At the DFT (r2SCAN) level, a (21-31)-oriented surface of Ca2Pd3Zn [R-3m, #166] shows an electron work function of 3.14 eV.
According to DFT (r2SCAN), a (1 0 1)-oriented surface of Hf2Ta6MoSn3 [Cccm, #66] has an electron work function of 3.94 eV.
According to DFT (r2SCAN), a (1 1 0)-oriented surface of Fe2CoNi [Fm-3m, #225] has an electron work function of 4.76 eV.
At the DFT (LDA) level, a (0 4 1)-oriented surface of YGe3 [Cmcm, #63] shows an electron work function of 4.45 eV.